{"compound": "NiCl2 (10-14)", "system": "reaction Ni(PMe3)* + 2 Cl* → Ni vacancy + NiCl2(PMe3)(g) at a top Ni atom (originally bonded to 5 Cl), 1.44 nm² cell", "method": "RPBE//r2SCAN+rVV10", "remark": "not checked against measurements; a structure isn't fully relaxed; another spin state is close in energy", "energy change on desorption of the etch product [eV]": 0.80}
{"compound": "ZnF2 (110)", "system": "reaction Zn(CO)* + 2 F* → Zn vacancy + ZnF2(CO)(g) at a top Zn atom (originally bonded to 5 F), 1.65 nm² cell", "method": "HSE06-D3(BJ)//r2SCAN+rVV10", "remark": "not checked against measurements", "energy change on desorption of the etch product [eV]": 3.91}
{"compound": "α-AlF3(01-12) with one added AlF3 unit", "system": "reaction Al(C2H5)* + 2 F* → AlF2(C2H5)(g) at the added Al atom (originally bonded to 5 F), 1.92 nm² cell", "method": "rev-vdW-DF2//r2SCAN+rVV10", "remark": "not checked against measurements", "energy change on desorption of the etch product [eV]": 2.80}
{"compound": "chlorinated monoclinic HfO2(-111) surface at a Cl coverage of 9.2 nm⁻²", "system": "reaction Hf(C2H5)4* → Hf vacancy + Hf(C2H5)4(g) at a top Hf atom (originally bonded to 4 O and 3 Cl), 1.31 nm² cell", "method": "RPBE//r2SCAN+rVV10", "remark": "not checked against measurements; includes the strain of a crowded layer; may include a rearrangement of the surface", "energy change on desorption of the etch product [eV]": -1.27}
{"compound": "fivefold-coordinated site on GaF3(01-12)", "system": "reaction Ga(NH3)2* + 3 F* → Ga vacancy + GaF3(NH3)2(g) at a top Ga atom (originally bonded to 5 F), 2.01 nm² cell", "method": "ωB97M-V//r2SCAN+rVV10", "remark": "not checked against measurements; a state may be metastable", "energy change on desorption of the etch product [eV]": 4.68}
{"compound": "anatase TiO2(101) fluorinated to 10.3 F per nm²", "system": "reaction Ti(hfac)* + 3 F* → Ti vacancy + TiF3(hfac)(g) at a top Ti atom (originally bonded to 4 O and 2 F), 1.16 nm² cell", "method": "RPBE//r2SCAN+rVV10", "remark": "not checked against measurements", "energy change on desorption of the etch product [eV]": 0.32}
{"compound": "MnCl2 (10-14)", "system": "reaction Mn(CO)* + 2 Cl* → Mn vacancy + MnCl2(CO)(g) at a top Mn atom (originally bonded to 5 Cl), 1.58 nm² cell", "method": "ωB97M-V//r2SCAN+rVV10", "remark": "not checked against measurements", "energy change on desorption of the etch product [eV]": 3.12}
{"compound": "YF3 (010)", "system": "reaction YCl* + 2 F* → Y vacancy + YF2Cl(g) at a top Y atom (originally bonded to 8 F), 1.66 nm² cell", "method": "rev-vdW-DF2//r2SCAN+rVV10", "remark": "not checked against measurements", "energy change on desorption of the etch product [eV]": 5.51}
{"compound": "HfF4 (amorphous)", "system": "reaction HfI3* + F* → Hf vacancy + HfFI3(g) at a top Hf atom (originally bonded to 6 F), 1.39 nm² cell", "method": "RPBE//r2SCAN+rVV10", "remark": "not checked against measurements; a state may be metastable; one site of one small amorphous model", "energy change on desorption of the etch product [eV]": -0.49}
{"compound": "SnF4 (001)", "system": "reaction Sn(hfac)3* + F* → Sn vacancy + SnF(hfac)3(g) at a top Sn atom (originally bonded to 6 F), 1.65 nm² cell", "method": "RPBE//r2SCAN+rVV10", "remark": "not checked against measurements; a state may be metastable; crowded by its periodic images", "energy change on desorption of the etch product [eV]": -0.54}
{"compound": "fivefold-coordinated site on ScF3(100)", "system": "reaction Sc(py)2* + 3 F* → Sc vacancy + ScF3(py)2(g) (py = pyridine) at a top Sc atom (originally bonded to 5 F), 1.62 nm² cell", "method": "r2SCAN+rVV10", "remark": "not checked against measurements; a state may be metastable; the vacancy's form may be peculiar to r2SCAN+rVV10", "energy change on desorption of the etch product [eV]": 4.99}
{"compound": "am-Al2O3 with 7.2 F per nm² of surface", "system": "reaction AlBr* + 2 F* → Al vacancy + AlF2Br(g) at a top Al atom (originally bonded to 2 O and 2 F), 1.11 nm² cell", "method": "rev-vdW-DF2//r2SCAN+rVV10", "remark": "not checked against measurements; one patch of a glass that a learned potential made; the surface is metastable, as it has a lower form", "energy change on desorption of the etch product [eV]": 2.74}
{"compound": "LaCl3 (10-10)", "system": "reaction La(CH3)3* → La vacancy + La(CH3)3(g) at a top La atom (originally bonded to 8 Cl), 1.96 nm² cell", "method": "ωB97M-V//r2SCAN+rVV10", "remark": "not checked against measurements", "energy change on desorption of the etch product [eV]": 4.39}
{"compound": "β-ZrF4(100) bearing one additional ZrF4 unit", "system": "reaction Zr(hfac)* + 3 F* → ZrF3(hfac)(g) at the added Zr atom (originally bonded to 6 F), 1.54 nm² cell", "method": "rev-vdW-DF2//r2SCAN+rVV10", "remark": "not checked against measurements", "energy change on desorption of the etch product [eV]": 1.73}
{"compound": "CuCl2 (001)", "system": "reaction Cu(NMe3)2* + 2 Cl* → Cu vacancy + CuCl2(NMe3)2(g) at a top Cu atom (originally bonded to 4 Cl), 1.67 nm² cell", "method": "RPBE//r2SCAN+rVV10", "remark": "not checked against measurements; a lower magnetic state may exist; a state may be metastable; its electronic state is in doubt", "energy change on desorption of the etch product [eV]": -0.53}
{"compound": "fluorinated β-Ga2O3(010), with 11.6 F per nm²", "system": "reaction Ga(PMe3)* + 3 F* → Ga vacancy + GaF3(PMe3)(g) at a top Ga atom (originally bonded to 3 F and 2 O), 1.37 nm² cell", "method": "RPBE//r2SCAN+rVV10", "remark": "not checked against measurements; the surface is metastable, as it has a lower form", "energy change on desorption of the etch product [eV]": 2.17}
{"compound": "SrF2 (111)", "system": "reaction Sr(C2H5)* + F* → Sr vacancy + SrF(C2H5)(g) at a top Sr atom (originally bonded to 7 F), 1.29 nm² cell", "method": "r2SCAN+rVV10", "remark": "not checked against measurements", "energy change on desorption of the etch product [eV]": 6.38}
{"compound": "fluorinated (10-10)-oriented wurtzite ZnO, fluorine areal density 11.9×10¹⁴ cm⁻²", "system": "reaction Zn(N2H4)2* + 2 F* → Zn vacancy + ZnF2(N2H4)2(g) at a top Zn atom (originally bonded to 4 F and 1 O), 1.34 nm² cell", "method": "RPBE//r2SCAN+rVV10", "remark": "not checked against measurements; a state may be metastable; the surface is metastable, as it has a lower form", "energy change on desorption of the etch product [eV]": 1.14}
{"compound": "α-PdCl2(110)", "system": "reaction Pd(CO)* + 2 Cl* → Pd vacancy + PdCl2(CO)(g) at a top Pd atom (originally bonded to 4 Cl), 1.55 nm² cell", "method": "r2SCAN+rVV10", "remark": "not checked against measurements", "energy change on desorption of the etch product [eV]": 3.63}
{"compound": "InF3 (01-12)", "system": "reaction In(OCH3)2* + F* → In vacancy + InF(OCH3)2(g) at a top In atom (originally bonded to 6 F), 1.17 nm² cell", "method": "RPBE//r2SCAN+rVV10", "remark": "not checked against measurements", "energy change on desorption of the etch product [eV]": 3.18}
{"compound": "fluorinated rutile SnO2(110), with 9.3 F per nm²", "system": "reaction Sn(CH3)* + 3 F* → Sn vacancy + SnF3(CH3)(g) at a top Sn atom (originally bonded to 5 O and 1 F), 1.29 nm² cell", "method": "ωB97M-V//r2SCAN+rVV10", "remark": "not checked against measurements; a state may be metastable; sensitive to the slab's thickness", "energy change on desorption of the etch product [eV]": 5.76}
{"compound": "CdF2(111)", "system": "reaction Cd(CH3)2* → Cd vacancy + Cd(CH3)2(g) at a top Cd atom (originally bonded to 7 F), 1.50 nm² cell", "method": "HSE06-D3(BJ)//r2SCAN+rVV10", "remark": "not checked against measurements; a state may be metastable", "energy change on desorption of the etch product [eV]": 0.88}
{"compound": "MgCl2(10-14)", "system": "reaction Mg(OiPr)2* → Mg vacancy + Mg(OiPr)2(g) at a top Mg atom (originally bonded to 5 Cl), 1.56 nm² cell", "method": "rev-vdW-DF2//r2SCAN+rVV10", "remark": "not checked against measurements", "energy change on desorption of the etch product [eV]": 4.03}
{"compound": "LaF3(0001)", "system": "reaction La(CO)2* + 3 F* → La vacancy + LaF3(CO)2(g) at a top La atom (originally bonded to 9 F), 1.33 nm² cell", "method": "HSE06-D3(BJ)//r2SCAN+rVV10", "remark": "not checked against measurements; a state may be metastable", "energy change on desorption of the etch product [eV]": 2.97}